First-principles data

crystal & symmetry & case & functional & remark & result \\
\hline
Ruddlesden-Popper Sr$_2$TiO$_4$ & I4/mmm, #139 & +3% uniaxial strain parallel to [110] & GLLB-SC & doubtful & hole effective mass (harmonic mean over directions) 2.181 m_e \\
Ta2SnO6 & C2/c & -1.5% biaxial strain in the (010) plane & r²SCAN & - & hole effective mass (harmonic mean over directions) 1.065 m_e; strain energy per atom 3.897 meV per atom; direction-averaged in-plane stress σ$_{ip}$ (positive for tension) -3.241 GPa \\
ScHOSe & Cmc2$_1$, #36 & - & rev-vdW-DF2 & - & hole effective mass (harmonic mean over directions) 0.731 m_e \\
SrLa$_2$SnO$_6$ & R3, #146 & +2% isotropic strain within the (0001) plane & r²SCAN & - & hole effective mass (harmonic mean over directions) 1.578 m_e; strain energy per atom 8.891 meV per atom; direction-averaged in-plane stress σ$_{ip}$ (positive for tension) 4.621 GPa \\